Calculated properties

substitutional Si at the C site near the interface between SiO2 and the polar faces of 4H-SiC (0.4 Å into the 4H-SiC from interface 2, the C face, (000-1), of 4H-SiC against SiO2, at a site bonded to 4 Si) was studied in HSE06 (remark: one site in one model; shallow levels aren't counted), where its trap charge state in equilibrium with EF at Ev of 4H-SiC equals 1 e and its q at EF = E_CBM (4H-SiC) equals 0.00 e.